Calculated properties

Calculations on the gas-phase dissociation BHEt2 → BHEt + C2H5 with PBE0-D3(BJ)//ωB97X-D3(BJ) (remark: not checked against measurements) yield a bond dissociation energy at 0 K of 4.15 eV.
Calculations on gaseous SnMe3(CF3) (name: trimethyl(trifluoromethyl)tin) with r2SCAN-D4//ωB97X-D3(BJ) (remark: not checked against measurements; the ion is at best metastable; a dipole-bound anion wouldn't show in this basis) yield an adiabatic electron affinity of 0.07 eV.
With rev-vdW-DF2, we obtain for NH$_{2}$ on Mo(111) (remark: this method missed its lab check) a formation energy (against NH3(g) and H2(g)) of -1.22 eV.
Calculations on the reaction S-H* + MoO2Cl2 → S-MoO2Cl* + HCl (first ligand exchange) on zinc-blende ZnS(110), with one H2S for each top Zn, a third of them split into SH and H (1.22 nm² slab cell) with r2SCAN+rVV10 (remark: the reference surface relaxed to a lower form) yield a Bader charge of the reacting S atom at the transition state of -0.79 e, a Bader charge of the reacting H atom at the transition state of 0.33 e, a Bader charge of the reacting Mo atom at the transition state of 2.39 e and a Bader charge of the reacting Cl atom at the transition state of -0.55 e.
Calculations on the reaction [C2F3O2]* + Ru(EtCp)2 → EtCp* + [C2F3O2]Ru(EtCp)* (Ru(EtCp)2 = bis(ethylcyclopentadienyl)ruthenium) at a full inhibitor layer of CF3COOH (bound by CF3COOH → C2O2F3* + ½ H2; 5.6 per nm²), less one molecule per cell, on bare TiN(100) (1.78 nm² cell, gas at 10 Pa) with transition-state theory on optB88-vdW//r2SCAN+rVV10 (remark: not checked against measurements; a lower path may exist; from a constrained structure, not a true saddle; the final products' energy is unknown; with estimated vibrations) yield a log10 of the net rate per site in s⁻¹, ignoring competing reactions (150 °C) of -51.9, a log10 of the net rate per site in s⁻¹, ignoring competing reactions (250 °C) of -42.2 and a log10 of the net rate per site in s⁻¹, ignoring competing reactions (350 °C) of -35.5.
With LAK, we obtain for interstitial hydrogen in an amorphous HfO$_{2}$ stack between TaN(001) electrodes (depth in electrode 3.2 Å (from interface 1), sheet density 8.0×10¹³ cm⁻²) (remark: one site in one model) a Bader charge of the H atom of -0.61 e.
With HSE, we obtain for Zr_N in free-standing monolayer β-ZrNCl (remark: depends on the cell's size; the same atoms are lower as another defect; not checked against measurements) a formation energy when neutral (from hcp Zr and N2 gas) of 8.16 eV.
With HSE, we obtain for tetragonal (P42/nmc) Hf0.5Zr0.5O2 with Si on 9.38% of the cation sites (stress-free, one quasi-random Zr15Hf14Si3O64 cell) (remark: not checked against measurements; the tetragonal cell is distorted, and is tetragonal only on average) a calculated band gap (counting any defect levels) of 5.88 eV.
With r2SCAN + spin-orbit coupling, we obtain for K3Au5In (Imma) (r2SCAN structure, axes a < c < b) a mean Fermi velocity of 4.97 ×10⁵ m/s.
Calculations on the gas-phase reaction ZrCp2H2 → ZrCp2H + H with r2SCAN-D4//PBE0-D3(BJ) (remark: not checked against measurements) yield a bond dissociation enthalpy at 298 K of 281.4 kJ/mol.
With harmonic transition-state theory on rev-vdW-DF2, we obtain for the reaction Zr(N(CH3)2)4* → Zr(N(CH3)2)3* + N(CH3)2* on Si-terminated ZrSi2(021) (axes c < a < b) (remark: this method missed its lab check on barriers) a log10 of the forward rate constant in s⁻¹ (200 °C) of 9.7, a log10 of the forward rate constant in s⁻¹ (300 °C) of 10.3, a log10 of the forward rate constant in s⁻¹ (400 °C) of 10.7, a log10 of the backward rate constant in s⁻¹ (300 °C, per site at unit coverages) of 1.0 and a log10 of the reaction probability per collision from the gas (300 °C) of 0.0.
With HSE, we obtain for LuIrSn (No. 189) (at the r2SCAN equilibrium geometry) a mean Fermi velocity of 6.02 ×10⁵ m/s.
With transition-state theory on HSE06-D3(BJ)//r2SCAN+rVV10, we obtain for MoCl5 adsorbed on a full inhibitor layer of (dimethylamino)trimethylsilane (bound by SiMe3(NMe2) + H* → SiC3H9* + C2H7N; 2.5 per nm²) on NH$_{2}$/OH/NH-terminated amorphous Si$_{2}$N$_{2}$O (1.7, 3.4 and 3.4 groups/nm², respectively) (1.18 nm² supercell, gas pressure 10 Pa) (remark: not checked against measurements; its electronic state is in doubt; one patch of a glass that a learned potential made; the slab has a lower form; with estimated vibrations) a log10 of the equilibrium fractional coverage by the intact molecule, ignoring reactions (400 °C) of -9.6.
Calculations on ZrOsSi (Pnma) (r2SCAN structure, axes b < a < c) with LAK + Boltzmann transport with a constant mean free path (remark: not checked against measurements; its Fermi surface is small, so slight doping could change this greatly; it has a gap, or nearly one, in some functional, so may be no metal) yield a transverse orbital magnetoresistance Δρ/ρ (averaged over three axes, with field times mean free path at 100 T nm) of 2.9 %, a transverse orbital magnetoresistance Δρ/ρ (averaged over three axes, with field times mean free path at 1000 T nm) of 120 %, a longitudinal orbital magnetoresistance Δρ/ρ (averaged over three axes, with field times mean free path at 100 T nm) of 0.41 % and a longitudinal orbital magnetoresistance Δρ/ρ (averaged over three axes, with field times mean free path at 1000 T nm) of 5.2 %.
Calculations on one N atom replacing one O atom in amorphous In-Zn oxide (In:Zn atomic ratio 1:1) (O site, originally CN = 4 with r(O–In) = 2.08, 2.09, 2.26, 2.33 Å) with r²SCAN (remark: a learned potential made the glass; not checked against measurements, and a related check on crystals missed; a single hole may be bound too weakly; one site in one model) yield a transition level below conduction band (+1/0) of 0.62 eV and a transition level above valence band (+1/0) of 0.29 eV.
Calculations on the etch step (*Ge)(*GeH)2GeCl + HCl(g) → (*Ge)(*GeH)GeCl2 + *GeH2 (HCl breaking the Ge-Ge chain bond) on (110) surface of germanium with every outermost atom terminated by a single hydrogen atom (periodic slab with a lateral area of 1.36 nm²) with r2SCAN+rVV10 (remark: not checked against measurements) yield a reaction energy (from the separated reactants to the product) of 1.01 eV.
With LDA on PBEsol geometries, we obtain for randomly placed Al vacancies in Ru2Al3 (I4/mmm) (12.0 per 100 lattice sites, or 20% of the Al sites) (remark: the lattice partly rebuilt itself on relaxing; a cell changed shape, which a film might not allow; not fully relaxed) a density of states at the Fermi level of 0.55 states/(eV atom).
Calculations on the O interstitial in NiAl (No. 221) (lowest-energy site, O referenced to H$_{2}$O with H$_{2}$ as by-product) with RPBE on rescaled r2SCAN geometries (remark: not checked against measurements) yield a solution energy (without zero-point energy) of 2.12 eV and a solution energy (with zero-point energy from r2SCAN) of 1.92 eV.
Calculations on N on O's site in amorphous In-Ga oxide (In:Ga = 1:2) (charge 0, with N bonded to Ga at 1.92 Å, Ga at 1.94 Å, Ga at 2.01 Å) with r²SCAN (remark: a learned potential made the glass) yield a Bader charge of that N of -1.16 e.
Calculations on the Σ29 (730)[001] symmetric tilt grain boundary in bcc Nb with r²SCAN (remark: not checked against measurements; may depend on the cell's size) yield a work of separation to the crystal's plain, relaxed faces of 3.57 J/m².
With r²SCAN, we obtain for Al hopping between interstitial positions in wurtzite GaN (path: the lowest for long-range travel within one plane, charge +3) (remark: not checked against measurements) a migration barrier of 1.25 eV, a migration volume (positive if pressure raises the barrier) of 6.4 Å³, a slope of the migration barrier with tensile biaxial strain in the (001) plane of -48 meV/%, a slope of the migration barrier with tensile strain under uniaxial stress along [100] (minimum over orientations) of -32 meV/% and a slope of the migration barrier with tensile strain under uniaxial stress along [100] (maximum over orientations) of 16 meV/%.
Calculations on the aqueous [Co(C$_{4}$H$_{4}$O$_{4}$)(H$_{2}$O)$_{5}$] complex (octahedral, quartet, ligand bound by 1 carboxyl O; ligand, in any protonation state: succinate) with B3LYP-D4/C-PCM with no outer waters yield a bond length from Co to the ligand's carboxyl O of 2.056 Å, a shortest bond length from Co to water of 2.123 Å and a longest bond length from Co to water of 2.150 Å.
Calculations on gaseous Hf(MeCp)2⁺ (cation of: bis(methylcyclopentadienyl)hafnium) with ωB97M-V//ωB97X-D3(BJ) yield a ground-state spin multiplicity of 2.
With r2SCAN+rVV10, we obtain for the reaction [C4H11O3P]* + Ru(tmm)(CO)3 → [C4H11O3P]Ru(tmm)(CO)2* + CO (Ru(tmm)(CO)3 = tricarbonyl(trimethylenemethane)ruthenium) at a full inhibitor layer of butylphosphonic acid (bound by BuPO3H2 → PC4H10O3* + ½ H2; 5.4 per nm²), less one molecule per cell, on bare W(110) (1.48 nm² cell) (remark: not checked against measurements; a structure isn't fully relaxed; from a constrained structure, not a true saddle; the reference layer relaxed to a lower form) a transition-state energy (relative to the separated reactants) of 3.82 eV and an activation barrier (from the adsorbed state) of 4.29 eV.
Calculations on a two-dimensional GeS monolayer with the SnS-type lattice (uniform polarization reversal at fixed lattice) with r²SCAN (remark: not checked against measurements) yield a switching barrier of 678.17 meV per 4-atom cell.
With ωB97M-V//ωB97X-D3(BJ), we obtain for the gas-phase dissociation Ge(O)Me2⁺ → GeMe2 + O⁺ (remark: not checked against measurements; a structure keeps a stray imaginary mode) a dissociation energy at 0 K of 9.70 eV.
With ωB97X-D3(BJ), we obtain for the reactant complex of the gas-phase ligand exchange Ru(EtCp)(dmpd) + Al(CH3)3 → Ru(dmpd)(CH3) + Al(EtCp)(CH3)2 (singlet; dmpd: 2,4-dimethylpentadienyl) a Al-C distance (bond that the reaction forms) of 2.95 Å and a Al-C Mayer bond order (bond that the reaction forms) of 0.00.
With rev-vdW-DF2, we obtain for the reaction CoO(tmeda)* → Co(tmeda)* + O* on Co(0001) (tmeda: tetramethylethylenediamine) (remark: this method puts whole depositions too far uphill) a reaction energy (each species adsorbed separately) of -0.07 eV.
With r²SCAN, we obtain for one added water molecule (whole or as two hydroxyls) in amorphous In-Ga-Zn oxide (In:Ga:Zn = 1:1:4) (charge 0, as two hydroxyls, with O bonded to Ga at 1.88 Å, Zn at 2.04 Å, Zn at 2.30 Å, and O bonded to Zn at 1.93 Å, Zn at 1.99 Å) (remark: a learned potential made the glass) a highest harmonic wavenumber of the defect's atoms, with the host held of 3726 cm-1 and a mean Bader charge of that O of -1.28 e.
With ωB97M-V//r2SCAN+rVV10, we obtain for the reaction Zr* + TiF4(g) → [1 Ti in Zr's place]* + ZrF4(g) at a top Zr atom (originally bonded to 6 O) on clean monoclinic ZrO$_{2}$($\bar{1}$11) surface (lateral cell area of 1.33 nm²) (remark: not checked against measurements) a reaction energy of the conversion of 0.88 eV.
Calculations on adsorbed O$_{2}$ on an isolated S-deficient MoS$_{2}$ monolayer, one out of every 16 upper-face S atoms being absent (molecularly adsorbed at 0.72 per nm²) with r2SCAN+rVV10 yield a shortest bond from adsorbate O to surface Mo of 2.04 Å and a largest change in O-O bond length on adsorption of 0.214 Å.
With HSE06-D3(BJ)//r2SCAN+rVV10, we obtain for the etch step (*Si)SiF3 → *SiF + SiF2(g) (SiF2 leaving; once the site has reacted with 2 F2; Ge in place of one of the site's Si neighbours) on Si(100)-(2×1), with one F on each dimer atom (1.18 nm² cell) (remark: not checked against measurements) a reaction energy (to the adsorbed products, before desorption) of 2.17 eV.